Simulation summary

| Formula | Space group | Case | Method | Remark | Result |
|---|---|---|---|---|---|
| Sc₃AgAl₃Ge₂ | P6̄2m | - | TASK | - | DOS near EF (about ±0.2 eV) 0.492 states/eV per atom |
| Y₂FeZnC | P4/mmm | +1.2% strain applied along the [110] axis | vdW-DF3-opt1 | - | DOS near EF (about ±0.2 eV) 0.418 states/eV per atom; E_strained − E_unstrained 0.735 meV/atom; uniaxial normal stress (compression negative) 1.305 GPa |
| Au₂InSn | R3m | - | r2SCAN+D3(BJ)-ATM | - | DOS near EF (about ±0.2 eV) 0.379 states/eV per atom |
| Ni2Si | Pmmn | on the lattice of Ni2Ge | AM05 | - | DOS near EF (about ±0.2 eV) 0.443 states/eV per atom |
| HfVS₂Te₂ | P6̄m2 | lattice fixed to that of HfMoS₂Te₂ | LDA (VWN) | - | DOS near EF (about ±0.2 eV) 0.581 states/eV per atom; spin polarization near the Fermi level 11.37 %; max. atomic spin moment ms 0.683 μ_B |
| PtCu₂Al | I4̄m2 | - | HSE | - | DOS near EF (about ±0.2 eV) 0.281 states/eV per atom; mean Fermi velocity ⟨vF⟩ 10.21 10⁵ m/s |
| LiPdAu₆ | I4/mmm | - | GGA-PBEsol | - | DOS near EF (about ±0.2 eV) 0.345 states/eV per atom; Hill shear modulus 31.30 GPa; Young's modulus (Voigt–Reuss–Hill average) 87.85 GPa; stiffness matrix element C11 183.2 GPa; stiffness matrix element C12 145.8 GPa; stiffness matrix element C13 135.7 GPa |
| HfMo₂NbN₄ | Pmm2 | - | r²SCAN | doubtful: the average over energy may be far from the value at the Fermi level itself, and can even change the other way | DOS near EF (about ±0.2 eV) 0.290 states/eV per atom |
| SrSb | P6₃/mmc | lattice fixed to that of CaSb | LDA | doubtful | DOS near EF (about ±0.2 eV) 0.387 states/eV per atom; mean Fermi velocity ⟨vF⟩ 5.625 10⁵ m/s |
| Mg₃Cu₃In | R3̄m | lattice fixed to that of Mg₃Rh₃In | HSE | doubtful | DOS near EF (about ±0.2 eV) 0.304 states/eV per atom |
| ZrIn₂Ga | I4/mmm | - | TPSS | - | DOS near EF (about ±0.2 eV) 0.303 states/eV per atom; mean Fermi velocity ⟨vF⟩ 7.215 10⁵ m/s |
| MoPt₂Au₂ | P3̄m1 | - | optB86b-vdW | - | DOS near EF (about ±0.2 eV) 0.875 states/eV per atom |
| Y2Ru2Zn | Immm | +2.4% shear strain between [010] and [100] | r²SCAN | - | DOS near EF (about ±0.2 eV) 0.810 states/eV per atom; E_strained − E_unstrained 1.524 meV/atom; shear stress σs 1.044 GPa |
| YAu₂Mg₂ | I4/mmm | lattice fixed to that of YAu₂Al₂ | optB88-vdW | - | DOS near EF (about ±0.2 eV) 0.541 states/eV per atom |
| Al₄N₂AsSb | Pmm2 | - | BEEF-vdW | - | DOS near EF (about ±0.2 eV) 0.225 states/eV per atom |
| Ta2NbRu | P4/mmm | -2.25% biaxial strain in the (100) plane, other dimensions held | OFR2 | - | DOS near EF (about ±0.2 eV) 0.489 states/eV per atom; mean Fermi velocity ⟨vF⟩ 5.727 10⁵ m/s; E_strained − E_unstrained 29.99 meV/atom; average in-plane stress (tensile positive) -13.23 GPa |
| VTa | P4/nmm | lattice fixed to that of VW | HSE | - | DOS near EF (about ±0.2 eV) 1.106 states/eV per atom; mean Fermi velocity ⟨vF⟩ 5.125 10⁵ m/s |
| Sc₂AgGa₃ | P3m1 | lattice fixed to that of Sc₂CuGa₃ | r2SCAN+rVV10 | - | DOS near EF (about ±0.2 eV) 0.252 states/eV per atom |
| TiNiCuAl | F4̄3m | under biaxial strain of +1% in the (001) plane, other dimensions fixed | vdW-DF-C09 | - | DOS near EF (about ±0.2 eV) 0.519 states/eV per atom; mean Fermi velocity ⟨vF⟩ 3.113 10⁵ m/s; E_strained − E_unstrained 3.016 meV/atom; average in-plane stress (tensile positive) 3.501 GPa |
| ZrV2N | P4/nmm | on the lattice of ZrTa2N | LDA+SOC | - | DOS near EF (about ±0.2 eV) 1.019 states/eV per atom |
| TaAgPtPd | I-4m2 | on the lattice of TaRhPtPd | optPBE-vdW | - | DOS near EF (about ±0.2 eV) 0.948 states/eV per atom; mean Fermi velocity ⟨vF⟩ 2.325 10⁵ m/s |
| HfZrMoRh | P4mm | at 3 GPa | mBEEF | - | DOS near EF (about ±0.2 eV) 0.805 states/eV per atom; mean Fermi velocity ⟨vF⟩ 3.417 10⁵ m/s |
| BaPt3 | R-3m | - | BEEF-vdW | doubtful | DOS near EF (about ±0.2 eV) 0.606 states/eV per atom; mean Fermi velocity ⟨vF⟩ 5.403 10⁵ m/s |
| NiCo2GeSi2 | P4mm | - | GGA-PBEsol | - | DOS near EF (about ±0.2 eV) 0.670 states/eV per atom; spin polarization near the Fermi level -9.49 %; stiffness matrix element C11 230.6 GPa; stiffness matrix element C12 215.9 GPa; stiffness matrix element C13 150.0 GPa; stiffness matrix element C33 231.1 GPa |
| ordered ZnSe₀.₅S₀.₅ | R3m | - | GGA-PBEsol | - | DOS near EF (about ±0.2 eV) 0.132 states/eV per atom |
| HfZrMoCo | P4mm | - | MS-B86bl | - | DOS near EF (about ±0.2 eV) 0.862 states/eV per atom; mean Fermi velocity ⟨vF⟩ 3.770 10⁵ m/s; spin polarization near the Fermi level -3.03 %; max. atomic spin moment ms 1.136 μ_B |
| Sn4CO | P2/m | - | r²SCAN | - | DOS near EF (about ±0.2 eV) 0.273 states/eV per atom; Hill shear modulus 9.38 GPa; Young's modulus (Voigt–Reuss–Hill average) 25.88 GPa; Poisson's ratio νH in the Hill approximation 0.380; polycrystalline P-wave velocity 2.672 km/s; speed of sound (shear waves, polycrystal) 1.175 km/s |
| cupric oxide (CuO) | P4₂/mmc | -1.6% strain applied along the [100] axis | WC | - | DOS near EF (about ±0.2 eV) 0.548 states/eV per atom; mean Fermi velocity ⟨vF⟩ 2.995 10⁵ m/s; E_strained − E_unstrained 1.473 meV/atom; uniaxial normal stress (compression negative) -2.729 GPa |
| 1T-TaSe2 | P-3m1 | - | rVV10 | - | DOS near EF (about ±0.2 eV) 0.555 states/eV per atom; mean Fermi velocity ⟨vF⟩ 4.922 10⁵ m/s |
| Mo2Ru4AgAl | R-3m | - | GGA-PBEsol | - | DOS near EF (about ±0.2 eV) 0.347 states/eV per atom |
| Zr₆AlSn | P4/mmm | - | r²SCAN | - | DOS near EF (about ±0.2 eV) 0.815 states/eV per atom |
| BaAuGaGe2 | I-4m2 | - | GGA-PBEsol | - | DOS near EF (about ±0.2 eV) 0.270 states/eV per atom; direction-averaged Drude plasma frequency 3.885 eV; ωp (basal plane) 3.977 eV; c-axis Drude plasma frequency 3.696 eV; orientation-averaged ρλ product 26.46 10⁻¹⁶ Ω m²; in-plane ρλ product 25.03 10⁻¹⁶ Ω m² |